DFT results

r²SCAN predicts that PbMgS2O8 in C2/m, monoclinic has a b-axis hole mass mh,b of 1.8 m_e, a mh* at 20° from [10−1] of 3.2 m_e and an effective hole mass along a direction tilted 21° from the normal to the a–b plane of 6.6 m_e. r²SCAN predicts that SrPF7 in P-1, triclinic has a hole effective mass along a of 1.1 m_e. r2SCAN+rVV10 gives C16H18CuN4O12 in P-1, triclinic a hole effective mass along a of 42 m_e. r²SCAN gives Ag6Si2O7 (silver pyrosilicate) in P21, monoclinic a hole effective mass along a of 2.4 m_e, a b-axis hole mass mh,b of 4.5 m_e and an effective hole mass along the ab-plane normal of 11 m_e. r2SCAN+rVV10 gives PaS4I in P21/m, monoclinic a b-axis hole mass mh,b of 0.74 m_e, a mh* at 4° from [101] of 2.1 m_e and a mh* at 2° from [10−1] of 8.8 m_e. r²SCAN predicts that TaSr2O3N in Immm, orthorhombic has a b-axis hole mass mh,b of 0.15 m_e, a hole effective mass along a of 1.2 m_e and a hole eff. mass (c direction) of 15 m_e. r2SCAN+rVV10 predicts that FrH2Cl in Pmmn, orthorhombic has a b-axis hole mass mh,b of 1.4 m_e, a hole effective mass along a of 1.4 m_e and a hole eff. mass (c direction) of 15 m_e. r²SCAN gives Li2SrGeO4 (lithium strontium germanate) in P3121, trigonal a hole effective mass in the ab plane of 3.4 m_e and a hole eff. mass (c direction) of 11 m_e.